{"formula": "Sn4Ge4SeSTe6", "sg": "#2", "xc": "PBEsol", "remark": "doubtful: the cell and its end members may not have kept one structure", "energy of mixing from Sn2Ge2SeTe3 and Sn2Ge2STe3 in the C2/m structure [meV/atom]": 0.578}